DFT results

tetragonal TaNi14Zn (P4/mmm), neutral Ta antisite on the Ni site (site 2 of 5), supercell of 32 atoms by DFT-PBEsol (remark: doubtful) -> net μ_spin per cell 6.678 μ_B
trigonal Ba2MgF6 (P-3m1), neutral interstitial Li atom, supercell of 27 atoms by r2SCAN+D3(BJ)-ATM (remark: doubtful) -> net μ_spin per cell 0.001 μ_B, maximum site-projected spin moment 0.000 μ_B
monoclinic ordered InTe0.25Se0.375S0.375 (Pm), neutral interstitial H atom, supercell of 32 atoms by r2SCAN+D3(BJ) -> net μ_spin per cell 0.928 μ_B, maximum site-projected spin moment 0.139 μ_B
rhombohedral RbSnCl3 (rubidium tin trichloride) (R-3), neutral Sn antisite on the Cl site, supercell of 30 atoms by r2SCAN+D3(BJ)-ATM -> net μ_spin per cell 1 μ_B, maximum site-projected spin moment 0.316 μ_B
tetragonal Na2LiTaS4 (P-42m), neutral Li vacancy, supercell of 32 atoms by DFT-PBEsol -> net μ_spin per cell 1 μ_B, maximum site-projected spin moment 0.117 μ_B
rhombohedral Co4NiCu (R3), neutral interstitial C atom, supercell of 24 atoms by DFT-PBEsol (remark: doubtful) -> net μ_spin per cell 26.17 μ_B
L12 AuCu3, Cr replacing Au, 1/8 substitution by mBEEF (remark: doubtful) -> net μ_spin per cell 3.655 μ_B
MgAgAs-type TiPtGe, Na replacing Ge, 1/8 substitution by DFT-PBEsol (remark: doubtful) -> net μ_spin per cell 1.074 μ_B
zinc-blende GaN (F-43m), Cr substituting for Ga, 3.7% Cr by DD-RSH-CAM -> net μ_spin per cell 3 μ_B, maximum site-projected spin moment 2.895 μ_B
monoclinic ScIn2N3 (Cc), Mg replacing In (site 2 of 2), 1/12 substitution by DFT-HSE06 (remark: doubtful) -> net μ_spin per cell 1 μ_B
rhombohedral NaCrSe2 (R3m), Cl replacing Se (site 2 of 2), 1/14 substitution by DFT-r2SCAN -> net μ_spin per cell 22 μ_B, maximum site-projected spin moment 3.288 μ_B
L21 Co2FeAl, Ge replacing Al, 1/8 substitution by DFT-r2SCAN -> net μ_spin per cell 41.03 μ_B, maximum site-projected spin moment 2.977 μ_B
CsMg4P2As (P4/mmm), Ge substituting for As, 1 in 4 by DFT-r2SCAN -> net μ_spin per cell 0.999 μ_B, maximum site-projected spin moment 0.167 μ_B
tetragonal LuSb2O4Cl (P4/mmm), P replacing O, 1/16 substitution by DFT-r2SCAN -> net μ_spin per cell 1 μ_B, maximum site-projected spin moment 0.461 μ_B
monoclinic Rb2PdHg2Cl8 (C2/m), neutral Hg antisite on the Rb site, supercell of 26 atoms by rMS-RPBEl -> net μ_spin per cell 1 μ_B, maximum site-projected spin moment 0.393 μ_B
rhombohedral Ba2SrCr2O8 (R3m), neutral O vacancy (site 4 of 4), supercell of 26 atoms by HISS -> net μ_spin per cell 6 μ_B, maximum site-projected spin moment 2.250 μ_B
BaCu3O4 (Cmmm), Li substituting for Cu (site 1 of 2), 16.7% Li by DFT-r2SCAN -> net μ_spin per cell 2 μ_B, maximum site-projected spin moment 0.576 μ_B
cubic MnHfF6 (Fm-3m), neutral Hf self-interstitial, supercell of 32 atoms by TASK -> net μ_spin per cell 24.01 μ_B, maximum site-projected spin moment 4.713 μ_B
orthorhombic Ba2Sc2O5 (Pbam), P replacing O (site 2 of 3), 1/20 substitution by mTASK -> net μ_spin per cell 1 μ_B, maximum site-projected spin moment 0.392 μ_B
perovskite barium stannate, Fe replacing Sn, 1/8 substitution by DFT-PBEsol -> net μ_spin per cell 4 μ_B, maximum site-projected spin moment 3.152 μ_B
orthorhombic Pb2FeTaO6 (lead iron tantalate) (Amm2), neutral O vacancy (next to 2 Ta), supercell of 30 atoms by vdW-DF (remark: not the ground state; doubtful: the moment doesn't fit the electron count, so bands are partly filled on this k-mesh) -> net μ_spin per cell 12.39 μ_B, maximum site-projected spin moment 3.729 μ_B
CaAl2O4 (P21/m), Be substituting for Al (site 2 of 2), 1 in 8 by mBEEF (remark: doubtful) -> net μ_spin per cell 0.442 μ_B, maximum site-projected spin moment 0.186 μ_B
CaTa4O11 (P6322), Zr substituting for Ta (site 2 of 2), 1 in 8 by DFT-PBEsol (remark: doubtful) -> net μ_spin per cell 0.252 μ_B, maximum site-projected spin moment 0.022 μ_B
L12 VPd3, Mo replacing vanadium, dopant: Mo, 25% by DFT (LDA) -> net μ_spin per cell 5.439 μ_B, maximum site-projected spin moment 1.384 μ_B